Simulation summary

decomposition of surface-bound CO2 to surface-bound CO and O on Mo(110) with 5.3 coadsorbed C atoms per nm², 1.12 nm² of surface per periodic cell by rev-vdW-DF2 (remark: this method missed its lab check on clean surfaces' barriers; the layer has a lower arrangement that the search missed; the surface itself rearranges; any barrier to entering the layer is left out) → TS energy vs. gas-phase reactant -1.64 eV